With rev-vdW-DF2, we obtain for an ordered monolayer of the thiol C11H24OS (R-SH → RS* + H*, R = 11-hydroxyundecyl, H* on a surface anion) on bare rutile TiO<sub>2</sub>(110) (5.23 molecules per nm², 2 per cell) (remark: not checked against measurements; sensitive to the slab's thickness; not every molecule is bonded to the surface; protons moved, so the layer isn't quite the equation's product) a reaction energy per molecule relative to the uncoated surface and gas-phase molecules (negative = favorable) of -1.57 eV and a reaction energy per unit area relative to the uncoated surface and gas-phase molecules (negative = favorable) of -8.2 eV/nm². With BEEF-vdW on rev-vdW-DF2 geometries, we obtain for an ordered monolayer of the phosphonic acid C12H27O3P (R-PO(OH)2 → RPO3H* + H*, R = dodecyl, H* on a surface anion) on bare tetragonal SrTiO3(001), TiO2-ended (2.2 molecules per nm², 2 per cell) (remark: not checked against measurements) a reaction energy per molecule relative to the uncoated surface and gas-phase molecules (negative = favorable) of -3.34 eV.